We ran r2SCAN on HSE06 geometries on B on Mg's site in MgO in Fm-3m (charge 0, spin 1/2, about C3v symmetry, nucleus: Mg with 6 O at 2.03 to 2.12 Å and 1 B at 2.53 Å, 2.53 Å from the atom with the most spin, mean of 3 alike) (remark: the isotropic part lacks core polarization) and found that its isotropic ²⁵Mg hyperfine coupling a is -3.76 MHz and its axial ²⁵Mg hyperfine coupling b (A∥ = a + 2b) is -0.14 MHz.